Computed values

crystal	symmetry	system	functional	result
Li2RaBaH6	P4/mmm	-	r2SCAN	net spin moment 0.00 μ_B/atom
CrB-type ThRh	-	(111) surface plane	r²SCAN+rVV10	electron work function 3.46 eV
BaAlGe	P-6m2	-	PBE	ρ 4.57 g cm⁻³; energy relative to the most stable decomposition products -11 meV atom⁻¹; E_coh 3.50 eV/atom; electronic density of states at the Fermi level N(E_F) 0.53 per eV per atom
CdI	P-3m1	(01-13) surface plane	r²SCAN+D4	surface formation energy 0.16 J m⁻²
AcAsO4	P2_1/c	neutral O monovacancy	r2SCAN	net magnetic moment of the vacancy supercell relative to the pristine supercell 0.00 μB
YRh4B4	P4_2/nmc	(110) surface plane	r2SCAN	surface formation energy 1.90 J m⁻²
BaAl2H8	R-3m	-	r2SCAN	ρ 2.28 g cm⁻³; energy relative to the most stable decomposition products 39 meV atom⁻¹; E_coh 2.80 eV/atom
Y2Ru2I	P-6m2	-	a learned potential, which relaxed it where DFT didn't	volume V from ML-potential-only geometry optimization 25.68 Å³ per atom; ML-potential formation energy at its own relaxed geometry -0.557 eV/atom; MLIP hull distance at the MLIP-optimized geometry 130 meV atom⁻¹